Calculated properties

a photovoltaic cell's simulation (drift-diffusion, with HSE06's gap and AMSET on r2SCAN's bands) gives BaCu2S2 [Pnma] a power conversion efficiency under 405 nm laser illumination of 44.9 %, a fill factor under 405 nm laser illumination of 87 %, an Isc per watt of incident laser power at 405 nm of 324 mA/W and a Voc (405 nm laser) of 1.60 V.

a photovoltaic cell's simulation (drift-diffusion, with HSE06's gap and AMSET on r2SCAN's bands) predicts that ordered ZnSe0.5S0.5 [No. 33] (light: 405, lifetime: 1, gap: HSE06, bands: semilocal) has a power conversion efficiency under 405 nm laser illumination of 66.9 %, a Voc (405 nm laser) of 2.44 V, an Isc per watt of incident laser power at 405 nm of 319 mA/W and a fill factor under 405 nm laser illumination of 86 %.

a photovoltaic cell's simulation (drift-diffusion, with HSE06's gap and AMSET on r2SCAN's bands) gives ordered BaTe0.5Se0.5 [No. 166] (light: 405, lifetime: 1, gap: HSE06, bands: semilocal) a power conversion efficiency under 405 nm laser illumination of 48.9 %, a Voc (405 nm laser) of 1.72 V, an Isc per watt of incident laser power at 405 nm of 325 mA/W and a fill factor under 405 nm laser illumination of 87 %.